DFT results

BaPtWO6 [P312]
functional: r2SCAN shifted to the HSE06 gap
photon energy hν at the 1 per micron onset of direct absorption: 3.37 eV
calculated E_onset − Eg: 0.09 eV
photon energy hν at the 10 per micron onset of direct absorption: 3.73 eV
589 nm absorption coefficient due to k-conserving transitions: 0.00 per μm
ideal solar cell efficiency for a 0.5 μm thick absorber with direct absorption only: 1.8 %

Ag2Te4O11 [P-1]
functional: r2SCAN shifted to the HSE06 gap
photon energy hν at the 1 per micron onset of direct absorption: 2.96 eV
calculated E_onset − Eg: 0.16 eV
photon energy hν at the 10 per micron onset of direct absorption: 3.22 eV
589 nm absorption coefficient due to k-conserving transitions: 0.00 per μm
ideal solar cell efficiency for a 0.5 μm thick absorber with direct absorption only: 4.7 %

KLiCdO2 [C2/m]
functional: r2SCAN shifted to the HSE06 gap
photon energy hν at the 1 per micron onset of direct absorption: 2.84 eV
calculated E_onset − Eg: 0.04 eV
photon energy hν at the 10 per micron onset of direct absorption: 3.53 eV
589 nm absorption coefficient due to k-conserving transitions: 0.00 per μm
ideal solar cell efficiency for a 0.5 μm thick absorber with direct absorption only: 6.3 %

FrSeO2F [P21/m]
functional: r2SCAN shifted to the HSE06 gap
photon energy hν at the 1 per micron onset of direct absorption: 5.08 eV
calculated E_onset − Eg: 0.02 eV
photon energy hν at the 10 per micron onset of direct absorption: 5.73 eV
589 nm absorption coefficient due to k-conserving transitions: 0.00 per μm
ideal solar cell efficiency for a 0.5 μm thick absorber with direct absorption only: 0.0 %

NaAg2(HF2)F2 [Fmm2]
functional: r2SCAN shifted to the HSE06 gap
photon energy hν at the 1 per micron onset of direct absorption: 3.95 eV
calculated E_onset − Eg: 1.36 eV
photon energy hν at the 10 per micron onset of direct absorption: 4.82 eV
589 nm absorption coefficient due to k-conserving transitions: 0.00 per μm
ideal solar cell efficiency for a 0.5 μm thick absorber with direct absorption only: 0.0 %

C14H8Cd3N10S6 [P-1]
functional: r2SCAN+rVV10 shifted to the HSE06 gap
photon energy hν at the 1 per micron onset of direct absorption: 3.79 eV
calculated E_onset − Eg: 0.11 eV
photon energy hν at the 10 per micron onset of direct absorption: 5.41 eV
589 nm absorption coefficient due to k-conserving transitions: 0.00 per μm
ideal solar cell efficiency for a 0.5 μm thick absorber with direct absorption only: 0.4 %

CaGe2VO7 [C2]
functional: r2SCAN+U shifted to the HSE06 gap
photon energy hν at the 1 per micron onset of direct absorption: 3.26 eV
calculated E_onset − Eg: 0.10 eV
photon energy hν at the 10 per micron onset of direct absorption: 3.30 eV
589 nm absorption coefficient due to k-conserving transitions: 0.00 per μm
ideal solar cell efficiency for a 0.5 μm thick absorber with direct absorption only: 1.5 %

3R beta-copper thiocyanate [R3m]
functional: r2SCAN shifted to the HSE06 gap
photon energy hν at the 1 per micron onset of direct absorption: 3.80 eV
calculated E_onset − Eg: 0.39 eV
photon energy hν at the 10 per micron onset of direct absorption: 4.43 eV
589 nm absorption coefficient due to k-conserving transitions: 0.00 per μm
ideal solar cell efficiency for a 0.5 μm thick absorber with direct absorption only: 0.2 %

Ag2Ta2O3F6 [P212121]
functional: r2SCAN shifted to the HSE06 gap
photon energy hν at the 1 per micron onset of direct absorption: 4.83 eV
calculated E_onset − Eg: 0.01 eV
photon energy hν at the 10 per micron onset of direct absorption: 4.91 eV
589 nm absorption coefficient due to k-conserving transitions: 0.00 per μm
ideal solar cell efficiency for a 0.5 μm thick absorber with direct absorption only: 0.0 %

CsRb2I2Br [I4/mmm]
functional: r2SCAN shifted to the HSE06 gap + SOC
photon energy hν at the 1 per micron onset of direct absorption: 4.68 eV
calculated E_onset − Eg: 0.07 eV
photon energy hν at the 10 per micron onset of direct absorption: 5.58 eV
589 nm absorption coefficient due to k-conserving transitions: 0.00 per μm
ideal solar cell efficiency for a 0.5 μm thick absorber with direct absorption only: 0.0 %

Li2AcPuO6 [R-3]
functional: r2SCAN shifted to the HSE06 gap
photon energy hν at the 1 per micron onset of direct absorption: 3.44 eV
calculated E_onset − Eg: 0.07 eV
photon energy hν at the 10 per micron onset of direct absorption: 3.53 eV
589 nm absorption coefficient due to k-conserving transitions: 0.00 per μm
ideal solar cell efficiency for a 0.5 μm thick absorber with direct absorption only: 1.5 %

K2Tl2ZnF6 [C2/m]
functional: r2SCAN shifted to the HSE06 gap
photon energy hν at the 1 per micron onset of direct absorption: 4.96 eV
calculated E_onset − Eg: 0.45 eV
photon energy hν at the 10 per micron onset of direct absorption: 5.07 eV
589 nm absorption coefficient due to k-conserving transitions: 0.00 per μm
ideal solar cell efficiency for a 0.5 μm thick absorber with direct absorption only: 0.0 %